Simulation summary

With r2SCAN meta-GGA, we obtain for heavily antimony-doped 3C-SiC (F-43m, doping concentration 1.8×10²¹ cm⁻³, 3.7% C-site substitution) (periodic charge-neutral doping, pristine r2SCAN lattice constants, SOC not included) (remark: not checked against measurements) a Fermi energy above the conduction band edge for jellium doping of the pure host to the same electron density of 0.712 eV.
Calculations on GaN (P63mc) with Ge on 2.78% of the Ga sites (1.2×10²¹ cm⁻³) (periodic array of neutral dopants, at the undoped r2SCAN lattice, no spin-orbit coupling) with TASK on r2SCAN geometries (remark: not checked against measurements) yield an electron Fermi energy referenced to the conduction band edge of 1.320 eV.
Calculations on InGaZnO4 (R3m) with Ce on 25% of the In sites (3.1×10²¹ cm⁻³) (crystal with Ga and Zn in separate layers, periodic array of neutral dopants, at the undoped r2SCAN lattice, no spin-orbit coupling) with r2SCAN meta-GGA (remark: not checked against measurements; dopant states pin the Fermi level, so the carrier count is an estimate) yield an E$_F$ − E$_C$ (rigid-band approximation, undoped host at the same electron concentration) of 0.913 eV and a density of states at the Fermi energy for a rigid-band model of the pristine host with equal electron density of 1.3e+21 per eV per cm³.
With r2SCAN meta-GGA, we obtain for InGaZnO$_4$ (R3m) with [Nb_Ga] = 7.7×10²⁰ cm⁻³ (6.25% of all Ga sites) (crystalline, separate Ga and Zn layers, periodic dopants (q = 0, site sym. m), undoped r2SCAN cell, w/o SOC) (remark: not checked against measurements; another form is close in energy, and other methods may prefer it) an E$_F$ − E$_C$ (rigid-band approximation, undoped host at the same electron concentration) of 1.000 eV and a density of states at the Fermi energy for a rigid-band model of the pristine host with equal electron density of 1.5e+21 per eV per cm³.
Calculations on Si (Fd-3m) with Te on 3.12% of the Si sites (1.5×10²¹ cm⁻³) (periodic array of neutral dopants, at the undoped r2SCAN lattice, no spin-orbit coupling) with TASK on r2SCAN geometries (remark: not checked against measurements) yield an electron Fermi energy referenced to the conduction band edge of 0.565 eV.
With LAK on r2SCAN geometries, we obtain for Ge:P (Fd-3m, 3.12 at.% substitutional, N_P = 1.4×10²¹ cm⁻³) (neutral dopants arranged periodically, fixed undoped r2SCAN cell, without spin-orbit interaction, E$_c$ evaluated at L) (remark: not checked against measurements; the sampled k-points may miss some valleys) a Fermi energy above the conduction band edge for jellium doping of the pure host to the same electron density of 0.483 eV.
With r2SCAN meta-GGA, we obtain for In-site-doped InP (F-43m) with 7.3×10²⁰ Sn atoms per cm³ (3.7% of that sublattice) (neutral dopants in a periodic supercell, lattice constants fixed at the undoped r2SCAN+rVV10 values, without SOC) (remark: not checked against measurements; the Fermi level is uncertain; the sampled k-points may miss some valleys) an electron Fermi energy referenced to the conduction band edge of 1.021 eV.
With HSE06 on r2SCAN geometries, we obtain for β-Ga2O3 (C2/m) with Ta on 4.17% of the Ga sites (1.6×10²¹ cm⁻³) (periodic array of neutral dopants, site beside 6 O, at the undoped r2SCAN lattice, no spin-orbit coupling) (remark: not checked against measurements) an E$_F$ − E$_C$ (rigid-band approximation, undoped host at the same electron concentration) of 1.371 eV and a density of states at the Fermi energy for a rigid-band model of the pristine host with equal electron density of 2.2e+21 per eV per cm³.
With LAK on r2SCAN geometries, we obtain for β-Ga$_2$O$_3$ (space group C2/m) doped with 9.5×10²⁰ cm⁻³ Ce substituting for 2.5% of the Ga (uncharged dopants in a regular array, each next to 6 oxygen atoms, r2SCAN lattice as before doping, SOC ignored) (remark: not checked against measurements; dopant states pin the Fermi level, so the carrier count is an estimate) an E$_F$ − E$_C$ (rigid-band approximation, undoped host at the same electron concentration) of 0.475 eV and a density of states at the Fermi energy for a rigid-band model of the pristine host with equal electron density of 8.7e+20 per eV per cm³.
Calculations on the P42/mnm phase of SnO$_2$ containing 1.1×10²¹ tungsten atoms per cm³ in place of 4.17% of its tin atoms (periodic charge-neutral doping, pristine r2SCAN lattice constants, SOC not included) with r2SCAN meta-GGA (remark: not checked against measurements; dopant states pin the Fermi level, so the carrier count is an estimate) yield an E$_F$ − E$_C$ (rigid-band approximation, undoped host at the same electron concentration) of 1.115 eV and a density of states at the Fermi energy for a rigid-band model of the pristine host with equal electron density of 1.5e+21 per eV per cm³.
Calculations on bulk Si (Fd-3m) containing Sb_Si defects at a site fraction of 1.85% (9.2×10²⁰ cm⁻³) (periodic charge-neutral doping, pristine r2SCAN lattice constants, SOC not included) with HSE06 on r2SCAN geometries (remark: not checked against measurements) yield an electron Fermi energy referenced to the conduction band edge of 0.269 eV.
Calculations on SnO2 (P42/mnm) with As on 4.17% of the Sn sites (1.1×10²¹ cm⁻³) (periodic array of neutral dopants, at the undoped r2SCAN lattice, no spin-orbit coupling) with LAK on r2SCAN geometries (remark: not checked against measurements) yield a Fermi energy above the conduction band edge for jellium doping of the pure host to the same electron density of 1.253 eV.
Calculations on 7.6×10²⁰ cm⁻³ Sb-doped SiC (polytype 3C, F-43m, Si-site dopant fraction 1.56%) (periodic charge-neutral doping, pristine r2SCAN lattice constants, SOC not included) with HSE06 on r2SCAN geometries (remark: not checked against measurements) yield an E$_F$ − E$_C$ (rigid-band approximation, undoped host at the same electron concentration) of 0.431 eV and a density of states at the Fermi energy for a rigid-band model of the pristine host with equal electron density of 2.8e+21 per eV per cm³.
Calculations on heavily Ti-doped In$_2$O$_3$ (Ia-3) with 3.12% substitution on the In sublattice (9.5×10²⁰ cm⁻³) (r2SCAN cell dimensions of the dopant-free crystal, periodic neutral dopants on 6-coordinate sites with O ligands, local point group 2, spin-orbit effects excluded) with LAK on r2SCAN geometries (remark: not checked against measurements; another form is close in energy, and other methods may prefer it) yield an E$_F$ − E$_C$ (rigid-band approximation, undoped host at the same electron concentration) of 1.172 eV and a density of states at the Fermi energy for a rigid-band model of the pristine host with equal electron density of 1.6e+21 per eV per cm³.
With r2SCAN meta-GGA, we obtain for GaN (P63mc) with Sn on 2.08% of the Ga sites (9.2×10²⁰ cm⁻³) (periodic array of neutral dopants, at the undoped r2SCAN lattice, no spin-orbit coupling) (remark: not checked against measurements) a Fermi energy above the conduction band edge for jellium doping of the pure host to the same electron density of 1.177 eV.
Calculations on Ge (Fd-3m) with Bi on 1.56% of the Ge sites (6.8×10²⁰ cm⁻³) (periodic array of neutral dopants, at the undoped r2SCAN lattice, no spin-orbit coupling, conduction band edge taken at L) with HSE06 on r2SCAN geometries (remark: not checked against measurements) yield an E$_F$ − E$_C$ (rigid-band approximation, undoped host at the same electron concentration) of 0.401 eV and a density of states at the Fermi energy for a rigid-band model of the pristine host with equal electron density of 4.5e+21 per eV per cm³.
Calculations on ZnO (P63mc) with F on 6.25% of the O sites (2.6×10²¹ cm⁻³) (periodic array of neutral dopants, at the undoped r2SCAN lattice, no spin-orbit coupling) with TASK on r2SCAN geometries (remark: not checked against measurements) yield an E$_F$ − E$_C$ (rigid-band approximation, undoped host at the same electron concentration) of 1.711 eV and a density of states at the Fermi energy for a rigid-band model of the pristine host with equal electron density of 3.2e+21 per eV per cm³.
Calculations on phosphorus-doped 4H-SiC (P6_3mc) with [P_C] = 7.6×10²⁰ cm⁻³ (1.56% of that sublattice) (periodic neutral impurity centers of 3m symmetry, hexagonal site with a first shell of 4 Si, pristine r2SCAN lattice vectors, non-SOC calculation) with LAK on r2SCAN geometries (remark: not checked against measurements; another form is close in energy, and other methods may prefer it) yield an E$_F$ − E$_C$ (rigid-band approximation, undoped host at the same electron concentration) of 0.284 eV and a density of states at the Fermi energy for a rigid-band model of the pristine host with equal electron density of 5.8e+21 per eV per cm³.
With LAK on r2SCAN geometries, we obtain for 4.5×10²⁰ cm⁻³ Sb-doped SiC (polytype 3C, F-43m, C-site dopant fraction 0.926%) (periodic charge-neutral doping, pristine r2SCAN lattice constants, SOC not included) (remark: not checked against measurements) an electron Fermi energy referenced to the conduction band edge of 0.228 eV.
Calculations on InGaZnO4 (R3m) with Ge on 6.25% of the Ga sites (7.7×10²⁰ cm⁻³) (crystal with Ga and Zn in separate layers, periodic array of neutral dopants, at the undoped r2SCAN lattice, no spin-orbit coupling) with r2SCAN meta-GGA (remark: not checked against measurements) yield an electron Fermi energy referenced to the conduction band edge of 1.004 eV.
Calculations on Zr-doped ZnO (P63mc, 2.78% of Zn sites substituted, 1.2×10²¹ cm⁻³) (periodic charge-neutral doping, pristine r2SCAN lattice constants, SOC not included) with LAK on r2SCAN geometries (remark: not checked against measurements) yield an E$_F$ − E$_C$ (rigid-band approximation, undoped host at the same electron concentration) of 1.645 eV and a density of states at the Fermi energy for a rigid-band model of the pristine host with equal electron density of 3.1e+21 per eV per cm³.
Calculations on β-phase Ga$_2$O$_3$ (C2/m) at a doping level of 3.2×10²¹ cm⁻³ (Hf substituting for 8.33% of the Ga atoms) (uncharged dopants in a regular array, each next to 6 oxygen atoms, r2SCAN lattice as before doping, SOC ignored) with LAK on r2SCAN geometries (remark: not checked against measurements) yield an E$_F$ − E$_C$ (rigid-band approximation, undoped host at the same electron concentration) of 1.880 eV and a density of states at the Fermi energy for a rigid-band model of the pristine host with equal electron density of 3.6e+21 per eV per cm³.
Calculations on heavily arsenic-doped 3C-SiC (F-43m, doping concentration 1.8×10²¹ cm⁻³, 3.7% C-site substitution) (periodic charge-neutral doping, pristine r2SCAN lattice constants, SOC not included) with r2SCAN meta-GGA (remark: not checked against measurements) yield a Fermi energy above the conduction band edge for jellium doping of the pure host to the same electron density of 0.712 eV.
Calculations on β-Ga2O3 (C2/m) with Si on 2.5% of the Ga sites (9.5×10²⁰ cm⁻³) (periodic array of neutral dopants, site beside 4 O, at the undoped r2SCAN lattice, no spin-orbit coupling) with r2SCAN meta-GGA (remark: not checked against measurements) yield an E$_F$ − E$_C$ (rigid-band approximation, undoped host at the same electron concentration) of 1.043 eV and a density of states at the Fermi energy for a rigid-band model of the pristine host with equal electron density of 1.7e+21 per eV per cm³.